First-principles data

At the PBE0-D3(BJ) level, the gas-phase reaction Mo(NMe2)6 + H2O → Mo(NMe2)5(OH) + HNMe2 (remark: not checked against measurements; the barrier from the reactants' complex may be much higher) shows a single-step enthalpy of the transition state relative to separated reactants at 298 K of 189.6 kJ mol⁻¹ and a ΔS‡ (298 K, 1 bar), one step, relative to separated reactants of -158 J/(mol K). According to HSE06-D3(BJ)//r2SCAN+rVV10, the reaction O-H* + MoO2Cl2 → O-MoO2Cl* + HCl at a full inhibitor layer of bis(dimethylamino)dimethylsilane (bound by SiMe2(NMe2)2 + H* → SiC4H12N* + C2H7N; 2.1 per nm²) on a-SiO2 with a surface OH coverage of 4.1 per nm² (slab cell with a surface area of 1.45 nm²) (remark: not checked against measurements; one patch of a glass that a learned potential made; the slab has a lower form) has an E_TS relative to the separated reactants of 0.05 eV, an E_TS − E_IS, with the adsorbed state as initial state (IS) of 0.89 eV, a ΔE_rxn (separated reactants → adsorbed products) of -0.19 eV and a reaction energy between isolated reactants and isolated products of 0.01 eV. At the LAK level, NbOsTe4 in Pmn21 (r²SCAN geometry, a < b < c setting) (remark: without dispersion, so weakly bound layers or chains may lie too far apart) shows a Sharvin conductance per unit area through the (111) plane of 0.192 ×10¹⁵ S/m². According to RPBE ΔSCF on r2SCAN+rVV10 geometries, a surface Ru atom (bonded to H and 9 Ru; level with the adsorbate-free surface's top heavy atom; one of 2 alike) beside reacted HexSH (split into C6H13S (on Ru) and H (on Ru)) on clean Ru(0001) surface (areal coverage of 0.99 per square nanometer) (remark: its lab check passed, but had no case like this; other products may be lower) has a Ru 3d5/2 core-level binding energy (CLBE, Fermi-level reference, aligned to one measured peak) of 279.66 eV and a ΔBE(Ru 3d5/2) vs. the substrate peak of -0.33 eV. At the LAK on r2SCAN geometries level, an O atom (bonded to 1 In, 1 Ga and 1 Zn; 3.39 Å from the defect) at an O vacancy holding one H (charge +1; as H on metal; the missing O was bonded to 2 Ga and 1 Zn; nearest metals Zn at 2.0 Å, Ga at 2.5 Å, Ga at 3.3 Å, In at 3.6 Å and In at 3.7 Å) in low-density a-InGaZnO4 (ρ = 4.75 g/cm³) (remark: such values missed their lab check; a learned potential made the glass; includes a lasting rearrangement of the glass) shows a ¹⁷O C_Q of 5.21 MHz. According to r2SCAN+rVV10, MoF6 adsorbed on Cl-terminated Ge(100)-(2×1) with one Cl per dimer atom (intact molecule, surface coverage 0.78 nm^-2) (remark: the gap nearly closes, so it's sensitive to the cell and method) has a minimum non-bonding separation of adsorbate Mo from surface Cl of 3.97 Å and a maximum change in Mo–F bond length upon adsorption of 0.012 Å. At the r2SCAN+rVV10 level, the reaction RuO4 → RuO4* (in which the surface's Si-N bond parts) at a full inhibitor layer of butyltrihydroxysilane (bound by Si(nBu)(OH)3 + NH2* → SiC4H11O3* + NH3; 3.4 per nm²), less one molecule per cell, on amorphous Si3N4 with surface densities of 4.3 NH2 and 4.3 NH per nm² (slab cell with a surface area of 1.16 nm²) (remark: not checked against measurements; a structure isn't fully relaxed; from a constrained structure, not a true saddle; its edge-sharing tetrahedra may be unusually reactive; one patch of a glass that a learned potential made; other bonds change too; the reference layer relaxed to a lower form; the slab has a lower form) shows an E_TS relative to the separated reactants of 3.46 eV, an E_TS − E_IS, with the adsorbed state as initial state (IS) of 4.30 eV and a change in transition-state energy on inhibition, inhibited minus uninhibited, most favourable site on each surface of 3.06 eV. At the RPBE level, a near-interface N-Al3 dangling bond for Al2O3 on Al0.25Ga0.75N(0001) (1.1 Å into the Al0.25Ga0.75N from interface 2, the N face, (000-1), of Al0.25Ga0.75N against Al2O3, total charge 0, reaction: N• + H2 → N-H + H) (remark: one path at one site in one model; the start was held apart, and is no minimum; the H2 is bound to the site; the released atom ends up bonded, not free; not checked against measurements) shows an IS energy referenced to the separated reactants, neutral dangling bond and gas-phase H2 of 0.86 eV.